Simulation summary

crystal, symmetry, case, method, remark, calculated band gap [eV]
Ca3AgAu2PSb2, Amm2, -, DFT-PBEsol, -, 0.0
InAlO3, Pnma, "(100) surface, 5.2 Å film", DFT-PBEsol, -, 1.5
Ca₂MgPt₂, -, "(100) film, t ≈ 9 Å, outermost Ca atoms replaced with Cd", DFT-HSE06, -, 0.0
orthorhombic RbKNaLiTe₂, "Pmm2, orthorhombic", -, DD-r2SCANH, -, 3.8
HfCoSi, I4/mmm, -, HISS, -, 0.0
In3Ga2As5, C2, "(100) surface, 9.4 Å film", r2SCAN+D3(BJ), "doubtful: the cells may differ in a second way, such as a distortion that only some of them made, so their differences needn't come from the stated change", 0.9
monoclinic ZnSbI, "P2₁/m, monoclinic", -, rev-vdW-DF2, -, 0.3
hexagonal La₂Ni₂GeSi (112̄0) surface, "P6̄m2, hexagonal", film 4.1 angstroms in thickness, BEEF-vdW, -, 0.0
orthorhombic La₂GaAl₄Si, "Amm2, orthorhombic", -, optB88-vdW, -, 0.0
tetragonal PtAu₄Cu₅ (110) surface, "P4/mmm, tetragonal", film 7.9 angstroms in thickness, DFT-HSE06, -, 0.0
Zr4Pd2Bi5Sb, Fmm2, -, DFT-HSE06, -, 0.0
tetragonal FrNa₂AsS₄, "I4̄2m, tetragonal", -, r2SCAN+D3(BJ), -, 2.4